Computed values

According to LAK on r2SCAN geometries, an O atom (bonded to 1 In, 1 Ga and 2 Zn; 3.08 Å from the defect) at interstitial H (charge -1; as a hydroxyl; nearest metals Ga at 2.4 Å, Zn at 2.6 Å, In at 2.8 Å, Ga at 3.1 Å and Zn at 3.3 Å) in amorphous InGaZnO4 (remark: such values missed their lab check; a learned potential made the glass; metals trap two of the electrons, and in HSE06 such forms are almost never as stable as charge +1; includes a lasting rearrangement of the glass) has a ¹⁷O quadrupole coupling constant (C_Q) of -3.65 MHz.